Simulation summary

1. Si3N4(0001) (β phase, NH2: 6.0 nm⁻², NH: 6.0 nm⁻²), Ga atom (in C2H6Ga; bonded to 2 C, and to N of the surface) of the adsorbed product of the step N-H* + GaMe3 → N-GaMe2* + CH4, adsorbed at an areal density of 0.67/nm²: HSE06 ΔSCF on r2SCAN+rVV10 geometries (remark: its lab check passed, but had no case like this; its calibration, in a metal, may not carry over; the product may have lower forms) Ga 2p3/2 core-electron binding energy (CEBE) from the adsorbate-free substrate's vacuum level on a scale anchored to one measured line 1121.67 eV
2. isolated Co⁰–Pb⁰ atom pair, lowest state found, E(AB) − E(A) − E(B): scalar-relativistic LDA (remark: not checked against measurements) pair interaction energy at an interatomic distance of 0.35 Å 7843.5 eV, pair interaction energy at an interatomic distance of 0.4 Å 5358.1 eV, pair interaction energy at an interatomic distance of 0.45 Å 3788.1 eV, pair interaction energy at an interatomic distance of 0.5 Å 2735.0 eV, pair interaction energy at an interatomic distance of 0.6 Å 1455.1 eV, pair interaction energy at an interatomic distance of 0.7 Å 808.7 eV
3. hydrogen interstitial defect in a-In-Zn-O, In/Zn = 1/2, number of atoms: 156, sample index: 7, Fermi level: CBM, reference: ½H2: DD-PBE0 (remark: a learned potential made the glass; not checked against measurements; corrected for the glass's own relaxation) lowest defect formation energy over all sites, charge state +1 -0.95 eV
4. amorphous In-Ga-Zn oxide (In:Ga:Zn = 1:3:2), In atom (neighbours O at 2.09, 2.11, 2.16, 2.16, 2.24 and 2.32 Å; nearest metal Ga at 2.91 Å), defect-free, quenched sample 3: r2SCAN ΔSCF (remark: not checked against measurements; a learned potential made the glass) In 3d chemical shift in binding energy, referenced to the average of all In sites in the defect-free film -0.23 eV
5. isolated Ni⁰–Pt⁰ atom pair, lowest state found, classical two-body scattering using the repulsive portion of V(R), COM collision energy: scalar-relativistic r2SCAN (remark: not checked against measurements) transport cross section at 100 eV 4.25 Å², transport cross section at 300 eV 2.77 Å², transport cross section at 1000 eV 1.61 Å², transport cross section at 3000 eV 0.909 Å²
6. single W adatom at a close-packed step on vicinal Mo(110): DFT-PBEsol (remark: the same calculation in r2SCAN+rVV10 missed its lab check on metal adatoms) step-foot adsorption energy, E_ads = E(slab+atom) − E(slab) − E(atom) -8.030 eV
7. AlSb (aluminum antimonide) in F-43m, cubic, Cu_i: r2SCAN+rVV10 (remark: this charge state isn't settled) shortest Cu–Al bond length, q = 0 2.58 Å
8. CH2NH* fragmentation step giving CH2* + NH* on a CoAl(110) slab with an Al/Co mixed termination: rev-vdW-DF2 breaking C-N bond distance at the TS 1.95 Å, magnitude of the imaginary frequency at the transition state in the rigid-slab approximation 549 cm^-1, total net Bader charge of the adsorbed species in the TS geometry -1.57 e, ΔZPE‡ (forward) -0.10 eV
9. (0001) surface of fluorinated α-Al2O3, 10.2 F atoms/nm², reaction Al(hfac)* + F* + Hhfac(g) → Al(hfac)2* + HF(g) at a top Al atom (originally bonded to 3 F and 3 O), rebuilt surface, 1.37 nm² simulation cell: RPBE//r2SCAN+rVV10 (remark: not checked against measurements; a state may be metastable; the starting site has a lower form; the surface has many rebuilt forms, and lower ones may exist) ΔE of ligand uptake 1.12 eV
10. intermetallic Pd2Zn in Pnma, orthorhombic, r2SCAN-relaxed structure, b < a < c: hybrid DFT (HSE06) average Fermi velocity 9.32 ×10⁵ m/s
11. gas-phase dissociative electron attachment e⁻ + MoO2Cl2(NMe3) → MoO2Cl(NMe3) + Cl⁻: r2SCAN-D4//ωB97X-D3(BJ) (remark: not checked against measurements) thermodynamic threshold energy at 0 K -0.02 eV
12. reaction RuO(PhEt)* → Ru(PhEt)* + O* on Ru(10-11), PhEt: ethylbenzene: harmonic transition-state theory on rev-vdW-DF2 (remark: this method missed its lab check on barriers) log10 k_fwd (s⁻¹) at 200 °C 8.8, log10 k_fwd (s⁻¹) at 300 °C 9.7, log10 k_fwd (s⁻¹) at 400 °C 10.3, 300 °C reverse rate constant per site at unit coverages, log10(k/s⁻¹) 8.5
13. dangling bond of Ge3≡Ge• type near the Ge(001)/GeO2 interface, 1.5 Å into the Ge from interface 2, total charge 0, reaction: Ge• + H2O → Ge-OH + H: DFT (r2SCAN) (remark: one path at one site in one model; the released atom ends up bonded, not free; an end point may not be fully relaxed; the path dips below its end; not checked against measurements) total-energy change from initial to final state 1.01 eV
14. amorphous mixed oxide of indium, gallium and zinc in the atomic proportions 2:2:1, 11 non-hydroxyl O atoms (those within 4 Å of the defect) at interstitial H (charge -1; as a hydroxyl; nearest metals Ga at 2.6 Å, In at 2.6 Å, Ga at 2.6 Å, In at 2.7 Å and Ga at 3.1 Å): DFT (r2SCAN) (remark: not checked against measurements; a learned potential made the glass; it may ionize in a larger cell; metals trap two of the electrons, and in HSE06 such forms are almost never as stable as charge +1; without the cell's charged background, about 0.2 eV higher per unit of positive charge) initial-state contribution to the mean oxygen 1s binding-energy shift from the same atoms in the absence of the defect 0.06 eV
15. Si(110) covered by 1 ML H (one per top Si atom), etch step I(g) → I (on its neighbour Si), with the surface's Si-Si parted (the first reaction of I• near the Si-Si chain bond of (*Si)(*SiH)2SiI), 1.25 nm² surface cell: RPBE//r2SCAN+rVV10 (remark: r2SCAN+rVV10 missed its lab check on barriers; a barrierless path may exist; another bond may react more easily; semilocal DFT tends to lower or remove radicals' barriers; without the halogen atom's spin-orbit coupling) transition state energy with respect to the separated reactants 0.14 eV
16. H2S on amorphous Ta2O5 with 4.7 OH/nm², adsorbed as the whole molecule, 0.79 per square nanometre: ωB97M-V//r2SCAN+rVV10 (remark: not checked against measurements; one small patch, and a learned potential made the glass; the surface is metastable, as it has a lower form) adsorbate binding energy Eb (more negative = stronger binding) -0.60 eV
17. the reaction CH2OH* → HCHO* + H* on Cu(111): RPBE//rev-vdW-DF2 activation barrier relative to the adsorbed reactant 0.98 eV
18. the aqueous equilibrium [TiF2(H2O)4]⁺ + F⁻ ⇌ [TiF3(H2O)3] + H2O: PBE0-D3(BJ)/SMD//B3LYP-D4 with no outer waters (remark: the same calculation in ωB97M-V/SMD missed its lab check; the method's mean absolute error on like measurements is 8.8 log units) log stability constant (log₁₀ K) at 25 °C 16.5
19. cubic diamond (C), Cl_C: hybrid DFT (HSE06) highest thermodynamically stable charge state 2 e
20. gas-phase reaction GaCl3(NCMe) → GaCl3 + MeCN, NCMe: acetonitrile: r2SCAN-D4//PBE0-D3(BJ) (remark: this method missed its lab check) enthalpy of bond dissociation at 298 K 87.9 kJ/mol
21. InGaZnO4 (R3m) with Sn on 4% of the Ga sites (4.9×10²⁰ cm⁻³), crystal with Ga and Zn in separate layers, periodic array of neutral dopants, at the undoped r2SCAN lattice, no spin-orbit coupling: LAK on r2SCAN geometries (remark: not checked against measurements) Fermi-surface band velocity as a fraction of the undoped band's, corrected for folding by the dopant superlattice 1, unfolded-band spectral weight at kF 95 %, projection of the band onto Sn atoms at the Fermi surface 3.4 %, fraction of the band on the replaced host atom prior to doping, at the Fermi surface 0.7 %
22. germanium (100) surface, 2×1 dimer reconstruction, with one hydrogen atom on each dimer atom, PCl3 adsorbed, 1.28 nm² supercell: r2SCAN+rVV10 change in surface dipole moment per simulation cell upon adsorption (positive when its positive end faces outward) 0.03 e Å, ZPVE contribution to the adsorption energy 0.01 eV, entropy change on adsorption (harmonic approximation, 250 °C, 1 bar) -154 J/(mol K)
23. 2L MoSe2 (3R, AbA/BcB), under a normal load of 0.5 GPa, stacking sequence read from the bottom, uppercase = anion: optB86b-vdW (remark: not checked against measurements; sensitive to the choice of valence shells) distance from the top atomic plane of the lower layer to the bottom atomic plane of the upper layer 3.100 Å
24. α-cristobalite SiO2(101) with an F coverage of 4.9 nm⁻², etch step (*O)SiF3 + CH3F(g) → *OCH3 + SiF4(g) (CH3F breaking the last Si-O back bond; once the site has reacted with 2 HF), 1.63 nm² surface cell: transition-state theory on r2SCAN+rVV10 (remark: this method missed its lab check on barriers) log10 of the gas-surface reaction rate per open site in s⁻¹ at 1 Torr and 25 °C, gas phase as the initial state -38.7, log10 of the gas-surface reaction rate per open site in s⁻¹ at 1 Torr and 250 °C, gas phase as the initial state -21.6, log10 of the gas-surface reaction rate per open site in s⁻¹ at 1 Torr and 600 °C, gas phase as the initial state -12.2, log10 of the rate constant (s⁻¹) from the adsorbed state at 25 °C -35.0, log10 of the rate constant (s⁻¹) from the adsorbed state at 250 °C -15.1, log10 of the rate constant (s⁻¹) from the adsorbed state at 600 °C -4.5